{"formula": "Zn2CdHgS3Se", "sg": "Pm", "case": "-1.2% biaxial strain in the (001) plane", "xc": "PET-OMAD-S (machine-learned potential)", "average volume per atom [Å³/atom]": 22.4}
{"formula": "Al5Y intermetallic", "sg": "P4/mmm", "xc": "GGA-PBEsol", "lowest zone-center optical phonon frequency (negative if imaginary) [cm^-1]": 119.8}
{"formula": "ordered HgS0.8Te0.2", "sg": "I-4", "xc": "r²SCAN", "theoretical band gap Eg [eV]": 0.00}
{"formula": "gold iridium sulfide (AuIrS2)", "sg": "R-3m", "xc": "r²SCAN", "formation energy from the elements [eV/atom]": -0.44}